First-principles data

Formula & Case & Theory & Remark & Relative enthalpy ΔH at 298 K (isolated reactants taken as zero) [kJ mol⁻¹] \\
\hline
intermediate of the gas-phase oxygen transfer Ru(CO)3 + N2O → RuO(CO)3 + N2 & singlet, in which the incoming O or N is bound to a CO's carbon, off the path & ωB97M-V//ωB97X-D3(BJ) & not checked against measurements & -360.3 \\
the reactant complex of the gas-phase ligand exchange Hf(CH3)3I + Al(CH3)3 → Hf(CH3)4 + Al(CH3)2I & singlet & PW6B95-D3(BJ)//ωB97X-D3(BJ) & not checked against measurements & -78.3 \\
entrance-channel complex of the gas-phase NbF$_2$I$_3$ + HI → NbFI$_4$ + HF protolysis & singlet & ωB97M-V//ωB97X-D3(BJ) & not checked against measurements & -5.4 \\
the reactant complex of the gas-phase reaction Hf(N(CH3)2)3Cp + Si(NH2)4 → Hf(N(CH3)2)2(NH2)Cp + Si(NH2)3(N(CH3)2) & singlet; second reactant: a molecular model of an amino group; surface modeled: silicon nitride & ωB97M-V//ωB97X-D3(BJ) & not checked against measurements & -29.4 \\
initial complex formed between AlCl₃ and CH₃CH₂OH in the gas phase before protolytic cleavage to Al(CH₃CH₂O)Cl₂ and HCl & singlet & PW6B95-D3(BJ)//ωB97X-D3(BJ) & not checked against measurements & -135.3 \\
reactant complex of the gas-phase abstraction Ru(Me-amd)2(CO)2 + CH3 → Ru(CH3NC(CH2)NCH3)(Me-amd)(CO)2 + CH4 & doublet; Me-amd: N,N'-dimethylacetamidinate & PW6B95-D3(BJ)//ωB97X-D3(BJ) & not checked against measurements & -5.2 \\
reactant complex of the gas-phase protolysis Rh(Me-amd)(CO)2 + N2H4 → Rh(NH2NH)(CO)2 + HMe-amd & singlet; HMe-amd: N,N'-dimethylacetamidine, Me-amd: N,N'-dimethylacetamidinate & ωB97M-V//ωB97X-D3(BJ) & not checked against measurements & -22.9 \\
pre-reactive complex for gas-phase ligand exchange between Ir(CH$_2$CHCH$_2$)(CO)$_3$ and Zn(C$_2$H$_5$)$_2$ to form Ir(C$_2$H$_5$)(CO)$_3$ and Zn(CH$_2$CHCH$_2$)(C$_2$H$_5$) & singlet & PW6B95-D3(BJ)//ωB97X-D3(BJ) & not checked against measurements & -19.2 \\
product complex for the gas-phase ligand-exchange reaction WH$_3$Cl$_3$ + SiH$_4$ → WH$_4$Cl$_2$ + SiH$_3$Cl & singlet & ωB97M-V//ωB97X-D3(BJ) & not checked against measurements & 8.2 \\
reactant complex of the gas-phase oxidative addition Ir(C2H4)Cp + HBr → IrH(C2H4)CpBr & singlet & r2SCAN-D4//ωB97X-D3(BJ) & not checked against measurements & -58.9 \\
reactant complex of the gas-phase reaction MoO2(acac)2 + SiH3NHSiH3 → MoO2(N(SiH3)2)(acac) + Hacac & singlet; second reactant: a molecular model of an imide bridge; surface modeled: silicon nitride; Hacac: acetylacetone (enol), acac: acetylacetonate & PBE0-D3(BJ)//ωB97X-D3(BJ) & not checked against measurements & -39.9 \\
intermediate of the gas-phase abstraction WO2Cl2 + GeH3 → WO2Cl + GeH3Cl & doublet, with both the old and the new bonds, off the path & r2SCAN-D4//ωB97X-D3(BJ) & not checked against measurements; strong spin-orbit coupling is left out & -1.1 \\
post-reaction complex for the gas-phase ligand metathesis Ta(CH₃O)₅ + AlCl₃ → Ta(CH₃O)₄Cl + Al(CH₃O)Cl₂ & singlet & PBE0-D3(BJ)//ωB97X-D3(BJ) & not checked against measurements & -245.9 \\
pre-reactive complex for gas-phase ligand exchange between Mo(CH$_2$CHCH$_2$)$_4$ and AlH$_3$ to form MoH(CH$_2$CHCH$_2$)$_3$ and AlH$_2$(CH$_2$CHCH$_2$) & singlet & r2SCAN-D4//ωB97X-D3(BJ) & not checked against measurements & -43.2 \\
an intermediate of the gas-phase ligand exchange Mo((CH3)3CN)2(N(CH3)2)2 + BH3 → MoH((CH3)3CN)2(N(CH3)2) + BH2N(CH3)2 & singlet, with both the old and the new bonds & r2SCAN-D4//ωB97X-D3(BJ) & not checked against measurements & -169.7 \\
intermediate in the gas-phase ligand-exchange reaction VOCl$_3$ + AlH(CH$_3$)$_2$ → VH(O)Cl$_2$ + Al(CH$_3$)$_2$Cl & singlet, with both the old and the new bonds, off the path & PBE0-D3(BJ)//ωB97X-D3(BJ) & not checked against measurements & -107.2 \\
entrance-channel complex of the gas-phase Ta(NH$_2$)Br$_4$ + NH$_3$ → Ta(NH$_2$)$_2$Br$_3$ + HBr protolysis & singlet & r2SCAN-D4//ωB97X-D3(BJ) & not checked against measurements & -91.7 \\
the product complex of the gas-phase abstraction RuCl2(CO)3 + CH3 → RuCl(CO)3 + CH3Cl & doublet & PW6B95-D3(BJ)//ωB97X-D3(BJ) & not checked against measurements & -106.7 \\
IrH(CO)$_4$···SiF$_2$ reactant complex on the gas-phase insertion pathway to Ir(SiHF$_2$)(CO)$_4$ & singlet & r2SCAN-D4//ωB97X-D3(BJ) & not checked against measurements & -13.9 \\
pre-reactive complex for gas-phase ligand exchange between AlF$_3$ and SiH(CH$_3$)$_3$ to form AlHF$_2$ and SiF(CH$_3$)$_3$ & singlet & PW6B95-D3(BJ)//ωB97X-D3(BJ) & not checked against measurements & -70.9 \\
reactant complex of the gas-phase oxidative addition Ru(CH3)Cp(CO) + CH3OH → RuH(CH3O)(CH3)Cp(CO) & singlet & ωB97M-V//ωB97X-D3(BJ) & not checked against measurements & -77.4 \\
pre-reactive complex for gas-phase ligand exchange between NbBr$_5$ and SiH(CH$_3$)$_3$ to form NbHBr$_4$ and SiBr(CH$_3$)$_3$ & singlet & r2SCAN-D4//ωB97X-D3(BJ) & not checked against measurements & -42.6 \\
reactant complex of the gas-phase ligand exchange W((CH3)3CN)2(N(CH3)2)2 + AlH3 → WH((CH3)3CN)2(N(CH3)2) + AlH2(N(CH3)2) & singlet & PW6B95-D3(BJ)//ωB97X-D3(BJ) & not checked against measurements & -152.1 \\
the reactant complex of the gas-phase abstraction Al(N(CH3)2)3 + CH3 → Al(CH3NCH2)(N(CH3)2)2 + CH4 & doublet & PBE0-D3(BJ)//ωB97X-D3(BJ) & not checked against measurements & -103.2 \\